[DFT (r2SCAN)] CuGa3As2Se2 (P-4m2): calculated bandgap = 0.30 eV
[hybrid DFT (HSE06)] SrBAsO5 (P31): calculated bandgap = 5.81 eV
[r²SCANh] Ga2GeSe (I-42d, no. 122): calculated bandgap = 1.34 eV
[hybrid DFT (HSE06)] calcium orthogermanate (Imma, no. 74): calculated bandgap = 4.91 eV